First-principles data

a-InGaZnO4 (cooling rate 3 K/ps), O atom (bonded to 1 In, 2 Ga and 1 Zn; 3.37 Å from the defect) at an O vacancy holding one H (charge -1; as H on metal; the missing O was bonded to 2 In and 1 Zn; nearest metals Zn at 1.4 Å, Ga at 1.5 Å, In at 2.4 Å, Zn at 2.9 Å and Zn at 3.5 Å) | HSE06 on r²SCAN geometries (remark: such values missed their lab check; a learned potential made the glass; metals trap two of the electrons, and in HSE06 such forms are almost never as stable as charge +1) | C_Q (e²qQ/h) of ¹⁷O -2.28 MHz